DFT results

Q: What does r2SCAN meta-GGA give for Cr5Fe6AlO16 [Cm, monoclinic]?
A: The largest spin moment on one atom is 4.020 μB.